{"formula": "monoclinic V₂Ba₂O₇", "sg": "C2/m", "xc": "GGA-PBEsol", "minimum optical phonon frequency ω_min at the Γ point (imaginary modes negative) [cm^-1]": 26.91, "mean clamped-ion dielectric constant": 3.571, "n_avg (long-wavelength limit, mean over directions)": 1.890}
{"formula": "BaFeRhP2", "sg": "I-4m2", "case": "+1% uniaxial strain along [001], other dimensions held", "xc": "r²SCAN", "remark": "without LO-TO splitting", "highest Γ-point phonon frequency [cm^-1]": 398}